We ran DD-r2SCANH with spin-orbit coupling on PbSb2O6-type CaSb2O6 in P-31m and found that its calculated bandgap energy is 6.39 eV. Experimentally, CaSb2O6 (P-31m) has a band gap of 3.6 eV (layered structure).

When wurtzite AlP in P63mc (carriers: holes) is calculated with PBEsol, with HSE06's band energies, the hole mobility along the highest-mobility axis (full matrix elements) is 120 cm²/(V s), the in-plane hole mobility (ab plane of a tetragonal, trigonal or hexagonal crystal) is 120 cm²/(V s), the c-axis hole mobility (tetragonal, trigonal or hexagonal crystal) is 82 cm²/(V s), the weighted hole mobility μ(m*_DOS/me)^(3/2) is 100 cm²/(V s), the τm (holes) is 60 fs and the p-type Seebeck coefficient magnitude predicted by that model for 10¹⁸ carriers/cm³ is 460 μV K⁻¹.

When AgZnSiTe3 in P21/c is calculated with r2SCAN, the density is 5.23 g/cm³, the energy above the convex hull of competing phases is 37 meV/atom and the atomisation energy per atom is 2.87 eV/atom.

We ran Boltzmann equation in PET-MAD, on a structure that the potential relaxed and DFT didn't on the lithium zirconium tungsten nitride Li4ZrW4N8 in P-31m (temperature: 300) and found that its fractional four-phonon scattering rate Γ4/Γ_tot of heat-carrying phonons at room temperature from the Boltzmann transport equation (BTE) using an ML interatomic potential is 8.2 %, its Λ50 at room temperature (phonon BTE, MLIP) is 81.1 nm, its a-axis lattice thermal conductivity at room temperature (BTE, machine-learned potential) is 35.90 W/m-K, its lattice thermal conductivity along the b axis at room temperature from the Boltzmann transport equation with a machine-learning potential is 35.90 W/m-K and its lattice thermal conductivity along [001] at room temperature obtained by solving the BTE with MLIP force constants is 6.48 W/m-K.

We ran r2SCAN on Cs5TlSc2(BO3)4 in P-3m1 and found that its density is 5.19 g/cm³, its energy above the convex hull of competing phases is 87 meV/atom and its atomisation energy per atom is 5.50 eV/atom.

We ran r2SCAN's bands fitted to HSE06's (with spin-orbit coupling) on perovskite BaHfS3 (temperature: 600, bands: hse06, carriers: electrons, doping: 19) and found that its E_CBM − E_VBM of the bands used (HSE06+SOC) is 1.93 eV.

We ran r2SCAN on the (101) facet of hafnium zirconium carbide HfZrC in C2/m and found that its E_vac − EF is 3.62 eV.

We ran r2SCAN on the niobium vanadium silicide NbV2Si in P42/mmc and found that its density is 6.53 g/cm³, its energy above the convex hull of competing phases is 146 meV/atom, its atomisation energy per atom is 5.51 eV/atom and its density of states at the Fermi level is 1.04 per eV per atom.

When the (001) surface of TiNb4V3O10 in C2/c is calculated with r2SCAN+U (remark: may be polar), the specific surface energy is 2.17 J m-2.

When SrB2O4 in Pbcn is calculated with r2SCAN, the ΔEf is -2.92 eV/atom.

When the magnesium tin oxide Mg2Sn3O8 in P63mc is calculated with HSE06, the net magnetic moment μ is 0.00 μB per atom.

We ran r2SCAN+U, from the elastic constants on ζ-V2O5 and found that its longitudinal sound velocity vl (polycrystalline average) is 5.75 km/s, its S-wave velocity VS of the polycrystalline aggregate is 3.30 km/s and its elastic Debye temperature is 449 K.